Compound; Symmetry; Functional; Result; measured
NaMnZr₂F₁₁; #12; r2SCAN+U shifted to the HSE06 gap; "refractive index at long wavelengths 1.48; electronic permittivity 2.18; refractive index at 589 nm 1.49; birefringence at long wavelengths 0.029; birefringence at 589 nm 0.031; Abbe number 69"; -
Mn₃O₂F₄; #136; r2SCAN+U shifted to the HSE06 gap; "refractive index at long wavelengths 1.84; electronic permittivity 3.40; refractive index at 589 nm 1.93; birefringence at long wavelengths 0.169; birefringence at 589 nm 0.207; Abbe number 10"; -
Tl₃YAs₂O₆; #164; r2SCAN shifted to the HSE06 gap; "refractive index at long wavelengths 2.17; electronic permittivity 4.71; refractive index at 589 nm 2.26; birefringence at long wavelengths 0.019; birefringence at 589 nm 0.041; Abbe number 17"; -
Sm₃SbO₃; #12; r2SCAN shifted to the HSE06 gap; "refractive index at long wavelengths 2.85; electronic permittivity 8.14; refractive index at 589 nm 3.12; birefringence at long wavelengths 0.559; birefringence at 589 nm 0.475; onset of direct absorption at 1 per μm 1.58 eV"; -
LiSrAlF₆ (LiSAF); -; r2SCAN shifted to the HSE06 gap; "refractive index at long wavelengths 1.39; electronic permittivity 1.93; refractive index at 589 nm 1.39; birefringence at long wavelengths 0.006; birefringence at 589 nm 0.006; Abbe number 130"; LiSrAlF6 (P-31c): refractive index 1.41 (single crystal, Cr-doped laser crystal)
LaAgSn2Se4; P2/m; r2SCAN+rVV10 shifted to the HSE06 gap; "refractive index at long wavelengths 3.54; electronic permittivity 12.5; refractive index at 589 nm 4.75; birefringence at long wavelengths 0.221; birefringence at 589 nm 0.807; onset of direct absorption at 1 per μm 1.61 eV"; -
alunite (KAl₃(SO₄)₂(OH)₆); -; r2SCAN shifted to the HSE06 gap; "refractive index at long wavelengths 1.58; electronic permittivity 2.51; refractive index at 589 nm 1.59; birefringence at long wavelengths 0.009; birefringence at 589 nm 0.009; Abbe number 95"; size of the birefringence 0.02 (alunite, at 589 nm, uniaxial positive)
Cd5TeSe4; P3m1; r2SCAN+rVV10 shifted to the HSE06 gap; "refractive index at long wavelengths 2.53; electronic permittivity 6.42; refractive index at 589 nm 2.71; birefringence at long wavelengths 0.016; birefringence at 589 nm 0.046; onset of direct absorption at 1 per μm 1.52 eV"; -
K₂S; #225; r2SCAN+rVV10 shifted to the HSE06 gap; "refractive index at long wavelengths 1.75; electronic permittivity 3.08; refractive index at 589 nm 1.82; Abbe number 15; onset of direct absorption at 1 per μm 3.57 eV; theoretical onset above band gap 0.21 eV"; -
Na₃BeAlSi₂O₈; #18; r2SCAN shifted to the HSE06 gap; "refractive index at long wavelengths 1.53; electronic permittivity 2.33; refractive index at 589 nm 1.54; birefringence at long wavelengths 0.002; birefringence at 589 nm 0.003; Abbe number 74"; -
Cs2SrHgCl6; Fm-3m; r2SCAN+rVV10 shifted to the HSE06 gap; "refractive index at long wavelengths 1.72; electronic permittivity 2.96; refractive index at 589 nm 1.75; Abbe number 34; onset of direct absorption at 1 per μm 4.60 eV; theoretical onset above band gap 0.43 eV"; -
BiInAl₂Se₆; #15; r2SCAN+rVV10 shifted to the HSE06 gap; "refractive index at long wavelengths 2.89; electronic permittivity 8.36; refractive index at 589 nm 3.45; birefringence at long wavelengths 0.093; birefringence at 589 nm 0.413; onset of direct absorption at 1 per μm 2.09 eV"; -
frankdicksonite (BaF₂); -; r2SCAN shifted to the HSE06 gap; "refractive index at long wavelengths 1.50; electronic permittivity 2.26; refractive index at 589 nm 1.51; Abbe number 91; onset of direct absorption at 1 per μm 8.88 eV; theoretical onset above band gap 0.12 eV"; refractive index 1.474 (CaF2 structure, at 589 nm), electronic permittivity 2.09
Ag₃AuF₆; #14; r2SCAN shifted to the HSE06 gap; "refractive index at long wavelengths 2.00; electronic permittivity 3.99; refractive index at 589 nm 2.35; birefringence at long wavelengths 0.164; birefringence at 589 nm 0.280; onset of direct absorption at 1 per μm 2.24 eV"; -
CrSiF6; P-1; r2SCAN+U shifted to the HSE06 gap; "refractive index at long wavelengths 1.42; electronic permittivity 2.01; refractive index at 589 nm 1.42; birefringence at long wavelengths 0.012; birefringence at 589 nm 0.012; Abbe number 100"; -
CoV₂O₆; #14; r2SCAN+U shifted to the HSE06 gap; "refractive index at long wavelengths 2.63; electronic permittivity 6.93; refractive index at 589 nm 2.92; birefringence at long wavelengths 0.405; birefringence at 589 nm 0.494; onset of direct absorption at 1 per μm 2.63 eV"; -
Tl₃As₂F₉; #164; r2SCAN shifted to the HSE06 gap + spin-orbit coupling; "refractive index at long wavelengths 1.77; electronic permittivity 3.14; refractive index at 589 nm 1.82; birefringence at long wavelengths 0.027; birefringence at 589 nm 0.036; Abbe number 24"; -
CsRb2AlBi2; Ibam; r2SCAN shifted to the HSE06 gap + spin-orbit coupling; "refractive index at long wavelengths 3.17; electronic permittivity 10.1; refractive index at 589 nm 3.19; birefringence at long wavelengths 0.194; birefringence at 589 nm 0.606; onset of direct absorption at 1 per μm 0.42 eV"; -
CaSc₂O₄; #227; r2SCAN shifted to the HSE06 gap; "refractive index at long wavelengths 1.88; electronic permittivity 3.55; refractive index at 589 nm 1.92; Abbe number 41; onset of direct absorption at 1 per μm 5.92 eV; theoretical onset above band gap 0.35 eV"; -
beta-Na₂MnP₂O₇; -; r2SCAN+U shifted to the HSE06 gap; "refractive index at long wavelengths 1.58; electronic permittivity 2.48; refractive index at 589 nm 1.59; birefringence at long wavelengths 0.011; birefringence at 589 nm 0.012; Abbe number 68"; -
PbHgBr₂; #166; r2SCAN shifted to the HSE06 gap + spin-orbit coupling; "refractive index at long wavelengths 2.34; electronic permittivity 5.50; refractive index at 589 nm 2.64; birefringence at long wavelengths 0.002; birefringence at 589 nm 0.030; onset of direct absorption at 1 per μm 2.28 eV"; -
Y₂Pd₂O₅; #84; r2SCAN shifted to the HSE06 gap; "refractive index at long wavelengths 2.40; electronic permittivity 5.76; refractive index at 589 nm 2.52; birefringence at long wavelengths 0.193; birefringence at 589 nm 0.252; Abbe number 14"; -
wolframite-type ScNbO₄; #13; r2SCAN shifted to the HSE06 gap; "refractive index at long wavelengths 2.16; electronic permittivity 4.68; refractive index at 589 nm 2.22; birefringence at long wavelengths 0.109; birefringence at 589 nm 0.120; Abbe number 30"; -
CrF₃; #12; r2SCAN+U+rVV10 shifted to the HSE06 gap; "refractive index at long wavelengths 1.56; electronic permittivity 2.44; refractive index at 589 nm 1.58; birefringence at long wavelengths 0.078; birefringence at 589 nm 0.082; Abbe number 56"; CrF3 (R-3c): refractive index 1.568 (at 589 nm, middle principal value)